DFT results

rSCAN gives Ni5AuSn2 (Amm2) a N(E) within ~0.2 eV of E_F of 0.577 states/eV per atom.
LDA gives the niobium titanium boride NbTiB4 (P6/mmm) an average volume per atom of 8.6 A^3/atom.
PET-OMat-S (machine-learned potential) gives the hafnium tin sulfide HfSnS4 (I-4) an enthalpy of formation of -0.78 eV/atom.
HSE06 predicts that Ba2HgO2Br2 (C2/m) (+2.4% [001] uniaxial strain) has a calculated minimum direct band gap of 5.135 eV.
PBEsol+D3(BJ)-ATM predicts that Rb2SeCl4IBr (I4mm) has a mean electronic dielectric constant ε_∞ of 4.792 and a direction-averaged n(0) of 2.189.
HISS+SOC predicts that the hafnium cobalt platinum germanide Hf2CoPtGe2 (P3m1) has a N(E) within ~0.2 eV of E_F of 0.312 states/eV per atom.
PBEsol gives δ-tungsten monocarbide ([0001], [11-20] shear strain component = +2.25%) a N(E) within ~0.2 eV of E_F of 0.148 states/eV per atom, a strain-induced change in total energy of 5.236 meV/atom and a tangential stress of 7.232 GPa.
LDA gives the niobium zirconium titanium nitride NbZrTi2N4 (Pmm2) (remark: doubtful: it includes the strain energy of another functional's geometry) an enthalpy of formation of -1.92 eV/atom.
SCAN+rVV10 predicts that SnSe2O6 (P2_1/c) has an average volume per atom of 14.6 A^3/atom.
GFN1-xTB (tight binding) predicts that dhcp Pd (P63/mmc) has a lowest zone-center optical phonon frequency (negative if imaginary) of 39.13 cm-1.
PET-OMat-S+D3(BJ) (machine-learned potential) gives Al5As4Sb (I-4m2) (+0.5% uniaxial strain along [001]) a strain-induced change in total energy of 0.115 meV/atom and a σ_uniaxial (tensile > 0) of 0.318 GPa.
HSE06 gives K2RbSc3Se6 (Cm) a calculated minimum direct band gap of 3.022 eV.